Simulation summary

Task: estimate the r²SCAN+U+rVV10 result for VF4 [C2/c].
Answer: computed band gap 2.10 eV

Task: estimate the r2SCAN result for the SnYTe3(0001) surface [#160].
Answer: surface formation energy 0.07 J m-2

Q: What does HSE06, as a correction to r²SCAN+rVV10 give for the VGaI2Br(001) surface [#62]?
A: The ionization potential from the HSE06 hybrid functional is 5.53 eV and the HSE06 electron affinity is 3.06 eV.

Task: estimate the r2SCAN result for Sn14Ni16Zr15Sb2 [#121] (remark: the magnetic order is undecided).
Answer: net magnetization 0.01 μB per atom

Task: estimate the r²SCAN+rVV10 result for Hg2Rh [#123].
Answer: shear modulus G 46 GPa and modulus of elasticity in tension 123 GPa

Q: What does r2SCAN give for Pt9Rh3Y4 [#139]?
A: The computed band gap is 0.00 eV.

Q: What does r²SCAN+rVV10 give for Ta3In2HS6 [#165]?
A: The average volume per atom is 20.3 Å3/atom.

Q: What does SCAN give for VAl3O6 [#146] (remark: the magnetic order is undecided)?
A: The net magnetization is 0.20 μB per atom.